Simulation summary

RbAuI2Cl2 (space group P21/c)
functional: r2SCAN+rVV10
nearest neighbours (Au–Cl): 2.31 Å
nearest neighbours (Au–I): 2.64 Å
nearest neighbours (Rb–Cl): 3.36 Å

monoclinic Cs₃PbF₆ (space group P2₁/c)
functional: r2SCAN
nearest neighbours (Pb–F): 2.25 Å
nearest neighbours (Cs–F): 2.88 Å